DFT results

| Formula | Symmetry | Case | Theory | Remark | Result |
|---|---|---|---|---|---|
| the reaction MoOCl4* → MoOCl3* + Cl* on Mo(110) precovered with 23.2 B per nm² | - | 1.12 nm² cell | harmonic transition-state theory on rev-vdW-DF2 | this method missed its lab check on clean surfaces' barriers; an adsorbed state may be short-lived | log10 of the forward rate constant in s⁻¹ at 200 °C 10.2; log10 of the forward rate constant in s⁻¹ at 300 °C 10.5; log10 of the forward rate constant in s⁻¹ at 400 °C 10.8 |
| diamond cubic elemental silicon | - | Fe on a lattice site, μ_tot(q = 0) = 4 μB, μ_tot(q = -1) = 5 μB | HSE06 | the spin is unsure; such energies were too low in their lab check | vertical luminescence energy for conduction-band electron capture, initial defect charge 0 0.66 eV; vertical photoionisation energy for electron release from charge state -1 0.82 eV; Eem for hole capture at q = -1 (vertical, if radiative) 0.32 eV; vertical optical ionization energy, hole to the valence band, initial charge state 0 0.48 eV |
| hydrogenated amorphous silicon nitride (SiN:H) with 20% H (modelled as Si44N62H26) | - | reaction Si-N + NH3 → Si-NH2 + H-N of one molecule with one Si-N bond, at one 1.71 Å bond picked as typical, with the attacked Si bonded to 4 N, and the leaving N to 3 Si at angles of 111° and 131° to the bond | PBE0-D3(BJ) on r2SCAN+rVV10 geometries | not checked against measurements; the glass is a bond-switching model | energy of the unreacted molecule adjacent to the bond vs. the isolated molecule and guest-free glass 0.89 eV |
| Gd dopant on the Hf site at the 180° (010) domain wall in orthorhombic Pca2_1 Hf0.5Zr0.5O2 | - | for a defect in the -1 charge state at (0, 0, 0) of the nonpolar parent cell, one per 53 Å² of wall, cation layers alternating along c, tetragonal distortion inverted, polar layers in registry, Pbca-like wall advancing as O moves through the cation plane | r2SCAN on r2SCAN+rVV10 geometries | not checked against measurements | DW migration barrier, defect-free, same wall area 0.774 eV |
| Cu(111) surface, no adsorbates or surface termination groups | - | reaction MoO2Cl2 → MoOCl2* + O* (dissociative adsorption), 0.88 nm² supercell | rev-vdW-DF2//r2SCAN+rVV10 | not checked against measurements | ΔE_ads before reaction (negative if bound) -0.87 eV |
| gas-phase unimolecular decomposition of the SbOCl cation to SbCl + O⁺ | - | - | ωB97M-V//ωB97X-D3(BJ) | not checked against measurements | dissociation energy (T = 0 K) 8.24 eV |
| amorphous InGaZnO4 | - | Zn atom (neighbours O at 1.94, 1.97 and 2.06 Å; nearest metal Zn at 3.19 Å; 1.72 Å from the defect) at an O vacancy (charge +2; the missing O was bonded to 3 In and 1 Zn; nearest metals Zn at 1.7 Å, In at 2.2 Å, In at 2.3 Å, Ga at 3.1 Å and Ga at 3.3 Å) | LAK on r2SCAN geometries | such values missed their lab check; a learned potential made the glass; includes a lasting rearrangement of the glass | ⁶⁷Zn quadrupolar coupling constant C_Q 40.9 MHz; quadrupole asymmetry parameter η 0.56 |
| amorphous Ga2O3 containing an O_i defect | - | site where the 0 charge state forms a peroxide anion, each O coordinated to two Ga, at 2.07 and 2.08 Å for one O and 1.92 and 1.96 Å for the other | HISS | a learned potential made the glass; not checked against measurements, and a related check on crystals missed; a single hole may be bound too weakly; one site in one model | effective electron–electron correlation energy U -0.60 eV |
| bare TiN(100) | - | Si atom (bonded to N and 3 C) of intact adsorbed trimethyl(pyrrolidino)silane, coverage 0.86 per nm² | r2SCAN on r2SCAN+rVV10 geometries | - | ground-state partial charge on Si from Bader analysis 2.85 e |
| SiH4 adsorbed on GaN(0001), with H on three in four of the top Ga atoms | - | 0.95 intact molecules per nm² | HSE06-D3//r2SCAN+rVV10 | not checked against measurements; the slab has an unscreened polarization field | adsorption energy (negative if bound) -0.70 eV |
| Sc2O3 (amorphous) | - | reaction Sc-O + H2O → Sc-OH + H-O of one molecule with one Sc-O bond, at one 2.11 Å bond picked for a low transition state and for a low product, with the attacked Sc bonded to 6 O, and the leaving O to 4 Sc at angles of 101°, 104° and 113° to the bond, in the product | r2SCAN+rVV10 | a learned potential made the glass; other bonds change too; the attacked bond doesn't fully break | r(Sc_attacked–O_leaving) 2.23 Å; distance between the attacked Sc and the O of the molecule 2.12 Å; distance between the O of the molecule and the transferred H 3.21 Å; distance between the leaving-group oxygen and the transferring hydrogen 1.04 Å |
| m-phase (P21/c) ZrO2 containing 6.25 at.% Sr on a cation basis and compensating V_O on 3.12% of the O sites, with Sr successively filling adjacent cation planes parallel to (001) of the polar phase | - | Zr30Sr2O62 periodic cell, no epitaxial constraint, relaxed lattice | r2SCAN+rVV10 | not checked against measurements | bulk modulus K (VRH) 176 GPa; GH 84 GPa |
| bcc-Ta(110)/NiAl(110) (CsCl structure) heterointerface | - | listed from the bottom up, matched at 6:4 surface cells, each crystal's close-packed rows turned from the last one's by 16° | r²SCAN | an idealized interface | net Bader charge of the lower Ta normalized to interface area 2.1 e/nm²; net Bader charge per unit area of the upper NiAl -2.1 e/nm² |
| gas-phase dissociation SnMe3(NH2)⁻ → SnMe3⁻ + NH2 | - | - | ωB97M-V//ωB97X-D3(BJ) | not checked against measurements; the ion is at best metastable | dissociation energy (T = 0 K) 1.14 eV |
| bare α-Al2O3(0001) slab | - | ordered monolayer of the alcohol C18H38O (R-OH → RO* + H*, R = octadecyl, H* on a surface anion), grafting density 3.41 molecules/nm², 2 per simulation cell | r2SCAN+rVV10 on rev-vdW-DF2 geometries | not checked against measurements | energy change per molecule on reaction of the gas with the uncoated surface (negative if energy is released) -3.28 eV |
| amorphous Si3N4 with 4.3×10¹⁴ cm⁻² NH2 and 4.3×10¹⁴ cm⁻² NH | - | reaction N-[C6H12BO2]* + MoO2Cl2 → N-MoOCl2(O[C6H12BO2])* at a full inhibitor layer of pinacolborane (bound by HBpin + H* → BC6H12O2* + H2; 1.7 per nm²), supercell area 1.16 nm², p_gas = 10 Pa | transition-state theory on rev-vdW-DF2//r2SCAN+rVV10 | not checked against measurements; its edge-sharing tetrahedra may be unusually reactive; one patch of a glass that a learned potential made; the product can fall back, so it assumes a further step that takes 1 s; the slab has a lower form; with estimated vibrations | lg(r_net / s⁻¹) per site, competing pathways excluded, T = 250 °C -10.3; lg(r_net / s⁻¹) per site, competing pathways excluded, T = 400 °C -11.2; lg(r_net / s⁻¹) per site, competing pathways excluded, T = 550 °C -11.8 |
| rock salt GaN with Sc on 16.7% of the cation sites | - | stress-free, one quasi-random Ga40Sc8N48 cell | LDA | the same calculation in r2SCAN+rVV10 missed its lab check | relative energy with respect to the wurtzite phase 563.1 meV per formula unit |
| carborundum | P6_3mc | 4H phase, stretched in the [10-11] direction, transverse and shear stresses relaxed | PBEsol | the same calculation in r2SCAN missed its lab check | theoretical tensile strength, taken at the first true-stress peak 52.5 GPa |
| magnesium monoxide | Fm-3m | brittle cleavage parallel to the (311) crystallographic plane, cut with steps, periodic cell with sides 5.14 and 5.93 Å and included angle 107° | HSE06 on r2SCAN geometries | not checked against measurements; may depend on the slab's thickness; may be of another magnetic state | ideal work of separation to form two relaxed surfaces in the most favorable configuration found with r2SCAN 4.45 J/m^2 |
| reaction Ru(cymene)(chd)* → Ru(cyclo[C(CH(CH3)2)CHCHC(CH2)CHCH])(chd)* + H* on Ru(0001) precovered with 10.1 H per nm² | - | 1.59 nm² cell, chd: 1,3-cyclohexadiene, cymene: p-cymene | harmonic transition-state theory on optB88-vdW//rev-vdW-DF2 | the same calculation in rev-vdW-DF2 missed its lab check on clean surfaces' barriers; the search may have missed a lower arrangement of the layer; may be too fast, as any rise to the separated fragments isn't counted | log10 of the forward rate constant in s⁻¹ at 200 °C 9.4; log10 of the forward rate constant in s⁻¹ at 300 °C 10.0; log10 of the forward rate constant in s⁻¹ at 400 °C 10.5 |
| Ge in place of one Rh atom 1.2 Å below the Rh(110) surface | - | - | BEEF-vdW on rescaled rev-vdW-DF2 geometries | the same calculation in rev-vdW-DF2 missed its lab check on pure metals | substitutional energy of Ge at the Rh site (μ_Ge and μ_Rh from the pure solids) -1.20 eV; impurity segregation energy, E(this site) − E(same site type 5.2 Å deep) -0.39 eV |
| gaseous Hf(MeCp) | - | name: (methylcyclopentadienyl)hafnium | B2GP-PLYP-D3(BJ)//ωB97X-D3(BJ) | not checked against measurements; spin-contaminated; a ground state's spin is unsure | adiabatic ionisation potential (AIP) 5.83 eV |
| gaseous CH2FCF2 | - | name: 1,1,2-trifluoroethyl radical | binary-encounter-Bethe (BEB) theory on Hartree-Fock orbitals with an ωB97M-V threshold | not checked against measurements | total EI cross section (70 eV) 6.04 Å²; total EI cross section (100 eV) 6.51 Å²; total EI cross section (200 eV) 5.96 Å²; total EI cross section (500 eV) 3.93 Å²; total EI cross section (1000 eV) 2.50 Å² |
| CH3CH* dissociation into CH3* and CH* on the Al/Co-terminated CoAl(110) surface | - | - | r2SCAN+rVV10//rev-vdW-DF2 | the same calculation in rev-vdW-DF2 missed its lab check; the slab's lower magnetic state isn't used | forward barrier Ea,fwd, referenced to the adsorbed reactant 1.27 eV |
| bare anatase TiO2(101) surface | - | ligand transfer O* + NbF5 → O-NbF4* + F*, which hands F to a top Ti atom (originally bonded to 5 O), 1.55 nm² supercell | r2SCAN+rVV10 | - | transition-state Bader charge of the reacting Ti atom 2.39 e; transition-state Bader charge of the reacting O atom -1.16 e; transition-state Bader charge of the reacting Nb atom 3.03 e; transition-state Bader charge of the reacting F atom -0.69 e |
| gaseous Ru(NMe2)3⁻ | - | anion of: tris(dimethylamido)ruthenium | ωB97M-V//ωB97X-D3(BJ) | - | ground-state spin multiplicity (2S + 1) 1 |
| gas-phase reaction InH2(NCO) → InH + HNCO | - | - | PBE0-D3(BJ) | not checked against measurements | ΔrH(298 K) 76.4 kJ/mol; reaction entropy at 298 K and 1 bar 124 J/(mol K) |
| amorphous HfO2 surface with an OH density of 6.7 nm⁻² | - | reaction C5H13O2Si* + H2O → C5H14O3Si + H* at a full inhibitor layer of trimethoxy(propyl)silane (bound by Si(nPr)(OMe)3 + H* → SiC5H13O2* + CH4O; 2.5 per nm²), surface cell area 1.19 nm² | HSE06-D3(BJ)//r2SCAN+rVV10 | r2SCAN+rVV10 missed its lab check on layers' densities and losses; a higher saddle may lie on the way; one patch of a glass that a learned potential made | ΔE‡ (from the adsorbed state) 1.47 eV; ETS − E(separated reactants) 0.89 eV |
| surface-bound OH on the mixed Si/Ti-terminated (0001) plane of Ti5Si3 | - | supercell area of 1.44 nm² | RPBE//rev-vdW-DF2 | not checked against measurements; the surface itself rearranges; its magnetic state may differ from rev-vdW-DF2's; the program warned about an electronic state | mean reaction energy per adsorbate for forming the adlayer from H2O(g) and H2(g), at 10.4 nm⁻² -0.71 eV; mean reaction energy per adsorbate for forming the adlayer from H2O(g) and H2(g), at 14.6 nm⁻² -0.52 eV |
| the reaction SiCl3N(CH3)2* → N(CH3)2* + SiCl3* on Si-terminated CoSi2(111) | - | - | RPBE//rev-vdW-DF2 | only an estimate, as no saddle converged; the reactant is unbound in this method, so this means little | forward barrier Ea,fwd, referenced to the adsorbed reactant 1.68 eV |
| monolayer SnS in the SnS-type structure | - | εxx = εyy = -1%, geometry optimized from a polar structure | PBEsol | not checked against measurements | 2D stress in the armchair direction (tensile positive) -0.45 N/m; σ_2D along the zigzag direction (tensile > 0) -0.61 N/m |
| amorphous In-Ga-Zn-O (In:Ga:Zn = 2:1:2) | - | O atom (bonded to 1 In, 1 Ga and 1 Zn; 2.83 Å from the defect) at an O vacancy holding one H (charge -1; as H on metal; the missing O was bonded to 2 In, 1 Ga and 1 Zn; nearest metals Zn at 1.9 Å, In at 2.0 Å, In at 2.5 Å, Ga at 2.6 Å and Zn at 3.2 Å) | LAK on r2SCAN geometries | such values missed their lab check; a learned potential made the glass; metals trap two of the electrons, and in HSE06 such forms are almost never as stable as charge +1 | ¹⁷O quadrupolar coupling constant C_Q 4.48 MHz |